{"formula": "Ga4AlP5", "sg": "R3m, No. 160", "case": "(11-20)-oriented surface, 3.8-Å-thick slab", "xc": "AM05", "remark": "doubtful: it includes the strain energy of another functional's geometry", "surface energy per unit area [J/m²]": 0.7}
{"formula": "hcp gold", "sg": "P63/mmc, No. 194", "case": "(11-20)-oriented surface, 8.6-Å-thick slab", "xc": "PBEsol+D3(BJ)", "remark": "doubtful: it includes the strain energy of another functional's geometry", "surface energy per unit area [J/m²]": 1.8, "measured": "Au (Fm-3m): mean surface energy = 1.41 J/m² (near melting point)"}
{"formula": "Mg2NiGa3", "sg": "Cmcm", "case": "(010) surface, 12.7 Å film", "xc": "DFT (PBEsol)", "surface energy per unit area [J/m²]": 1.2}
{"formula": "Ni3Si4", "sg": "C2/m, No. 12", "case": "(001)-oriented surface, 9.0-Å-thick slab", "xc": "HISS", "remark": "doubtful: it includes the strain energy of another functional's geometry", "surface energy per unit area [J/m²]": 1.6}
{"formula": "In3Sn", "sg": "Pm-3m, No. 221", "case": "(111)-oriented surface, 8.1-Å-thick slab", "xc": "r2SCAN+SOC", "surface energy per unit area [J/m²]": 0.3}
{"formula": "HfRhNiZn", "sg": "I-4m2, No. 119", "case": "(100)-oriented surface, 6.0-Å-thick slab", "xc": "DFT (PBEsol)", "surface energy per unit area [J/m²]": 2.1}
{"formula": "Pd", "sg": "R-3m", "case": "(0001) surface, 6.8 Å film", "xc": "HSE06 hybrid DFT", "remark": "doubtful: it includes the strain energy of another functional's geometry", "surface energy per unit area [J/m²]": 1.2, "measured": "Pd (fcc, Fm-3m): mean surface energy = 2.1 J/m²"}
{"formula": "Sc5SiS5", "sg": "C2/m, No. 12", "case": "(100)-oriented surface, 16.5-Å-thick slab", "xc": "BEEF-vdW", "remark": "doubtful: it includes the strain energy of another functional's geometry", "surface energy per unit area [J/m²]": 1.4}
{"formula": "CsLi2BiBr6", "sg": "R-3", "case": "(11-20) surface, 3.5 Å film", "xc": "r2SCAN meta-GGA", "surface energy per unit area [J/m²]": 0.2}
{"formula": "Pt4B", "sg": "R-3m, No. 166", "case": "(0001)-oriented surface, 5.3-Å-thick slab", "xc": "vdW-DF3-opt2", "remark": "doubtful: it includes the strain energy of another functional's geometry", "surface energy per unit area [J/m²]": 1.5}
{"formula": "BaCaZn", "sg": "C2/m", "case": "(110) surface, 8.5 Å film", "xc": "WC", "surface energy per unit area [J/m²]": 0.8}
{"formula": "Ir4Ni5", "sg": "I4/mmm", "case": "(110) surface, 22.0 Å film", "xc": "r2SCAN meta-GGA", "surface energy per unit area [J/m²]": 2.7}